Simulation summary

* Ba₁₀Al₃Ge₇ [P6₃/mcm]: r²SCAN modulus of rigidity (G) 18.4 GPa, modulus of elasticity in tension 46.2 GPa, Poisson ratio 0.26, crystal density 4.72 g/cm^3, inverse volume compressibility 31.3 GPa, universal anisotropy index A^U 0.15 [lab value: density 4.77 g/cm³ (direct density measurement)]
* Li₄CuAuSb₂ [P-4m2]: HSE calculated minimum direct band gap 0.61 eV, calculated SOC-corrected band gap 0.13 eV, calculated minimum direct band gap with spin-orbit coupling 0.44 eV